DFT results

| Formula | Symmetry | Functional | Result |
|---|---|---|---|
| trigonal Cs₃SrMn₂Br₉ | P3̄m1 | r²SCAN+U+rVV10 shifted to the HSE06 gap | refractive index at long wavelengths 1.81; electronic permittivity 3.28; refractive index at 589 nm 1.85; birefringence at long wavelengths 0.000; birefringence at 589 nm 0.000; Abbe number 30 |
| hexagonal CaIrB | P6̄m2 | DFT (r2SCAN) | electrons per atom (filled shells, Ir 5d) 8.1; band centre from the Fermi level (filled shells, Ir 5d) -3.51 eV; electrons per atom (filled shells, B 2p) 2.6; band centre from the Fermi level (filled shells, B 2p) -4.11 eV |
| Ti4O3N | Pm-3m | DFT (r2SCAN) | magnetic moment 0.03 μB/atom |
| orthorhombic SrCaMgSbAs | Cmc2₁ | r²SCAN+rVV10 shifted to the HSE06 gap | calculated onset above band gap 0.77 eV; onset of direct absorption at 10 per μm 2.61 eV; direct absorption at 589 nm 1.5 per μm; efficiency of an ideal solar cell 0.5 μm thick by direct absorption 15.0 % |